With DFT (PBEsol), we obtain for Co<sub>2</sub>ZrSi<sub>2</sub> [No. 139] (under 5 GPa pressure) a lattice constant a of 3.674 Å, a lattice constant c of 9.512 Å, a density of 6.859 g/cm³, a mean distance to the nearest neighbour of 2.333 Å, a shortest distance from Co to its first shell of neighbours of 2.205 Å and a longest distance from Co to its first shell of neighbours of 2.205 Å.